DFT results

free-standing (001) slab of polar orthorhombic (Pca21) HfO2 with 6 cation layers, c as the polar axis, biaxial strain of -3%, no adsorbates, positive and negative faces defined by the unrelaxed slab's polarization / r²SCAN+rVV10 (remark: not checked against measurements; the film left that phase as it relaxed, and what it became depends on the search) / slab excess energy over the equally strained bulk, divided by the combined area of both faces: 1.873 J/m^2 / relative energy (unstrained monoclinic P21/c bulk taken as zero): 626.2 meV per cation / vacuum level difference between the polar faces (positive minus negative): -0.01 eV
t-Hf0.5Zr0.5O2 (112) slab in vacuum (P42/nmc, 8 cation layers), indexing cell 3.6 × 3.6 × 5.2 Å, alternate-plane Hf/Zr order, substitution per face: 1 × (2 Cl for one O) per 37 Å² / r²SCAN+rVV10 (remark: not checked against measurements; the film left that phase as it relaxed, and what it became depends on the search) / surface excess energy per unit area, averaged over the top and bottom surfaces and referenced to the crystal and free HCl and H2O at 0 K: 0.545 J/m^2 / total energy referenced to the monoclinic (P21/c) bulk crystal and isolated HCl and H2O at T = 0 K: 250.9 meV per cation / absolute vacuum-level difference between the two surfaces: 0.00 eV
2-cation-layer free-standing (0001) slab of hexagonal wurtzite AlN (P63mc), 2×2 cell, with 1 × (N³⁻ added on the positive face and N³⁻ taken off on the negative face) per 33 Å² cell, faces named by its polarization as cut / LDA on r²SCAN+rVV10 geometries (remark: not checked against measurements; unsure, as the film's gap is nearly or fully closed in r2SCAN+rVV10; the film left that phase as it relaxed, and what it became depends on the search; the phase may yet survive in DFT) / surface excess energy per unit area relative to the parent crystal, averaged over both sides: 3.218 J/m^2 / energy difference ΔE relative to the bulk P63mc wurtzite polymorph: 1673.4 meV per cation / vacuum level difference between the polar faces (positive minus negative): 0.42 eV
free-standing (001) slab of polar orthorhombic (Pca21) ZrO2 with 8 cation layers, c as polar axis, both surfaces F-substituted, each with 2 × (2 F for one O) per 27 Å², P+ and P− faces as cut / one-shot HSE06 on r²SCAN+rVV10 orbitals and geometries (remark: not checked against measurements; the film left that phase as it relaxed, and what it became depends on the search) / surface excess energy per unit area, averaged over the top and bottom surfaces and referenced to the crystal and free HF and H2O at 0 K: -1.581 J/m^2 / total energy referenced to the monoclinic (P21/c) bulk crystal and isolated HF and H2O at T = 0 K: -266.8 meV per cation
freestanding Ga2O3 membrane with (-201) faces and 2 cation layers, taken from the β polymorph (C2/m), indices based on a 12.2 × 3.0 × 5.8 Å unit cell, bare surfaces / r²SCAN+rVV10 (remark: not checked against measurements; the film left that phase as it relaxed, and what it became depends on the search) / surface excess energy per unit area relative to the parent crystal, averaged over both sides: 1.059 J/m^2 / energy relative to the bulk β (C2/m) phase: 741.4 meV per cation / absolute vacuum-level difference between the two surfaces: 1.27 eV
free-standing (0001) film of 4 cation layers cut from hexagonal (P-3m1) La2O3, Miller indices referred to a 3.9 × 3.9 × 6.1 Å cell, 2×2 surface cell, 7 H2O adsorbed per 53 Å² cell on each surface / LDA on r²SCAN+rVV10 geometries (remark: not checked against measurements; the film left that phase as it relaxed, and what it became depends on the search; the phase may yet survive in DFT) / slab energy in excess of the bulk crystal and free H2O at 0 K, divided by the total area of both surfaces: -2.067 J/m^2 / energy relative to the bulk hexagonal (P-3m1) phase and free H2O at 0 K: -861.6 meV per cation
2-cation-layer free-standing (0001) slab of hexagonal wurtzite ZnO (P63mc), 2×2 cell, with 1 × (O²⁻ added on the positive face and O²⁻ taken off on the negative face) per 36 Å² cell, faces named by its polarization as cut / LDA on r²SCAN+rVV10 geometries (remark: not checked against measurements; the film left that phase as it relaxed, and what it became depends on the search; the phase may yet survive in DFT) / surface excess energy per unit area relative to the parent crystal, averaged over both sides: 0.789 J/m^2 / energy difference ΔE relative to the bulk P63mc wurtzite polymorph: 445.2 meV per cation / vacuum level difference between the polar faces (positive minus negative): 0.00 eV